Calculated properties

[r²SCAN+U] PbVWO6 in C2: average vanadium spin moment with its induced spin polarisation included = 1 Bohr magnetons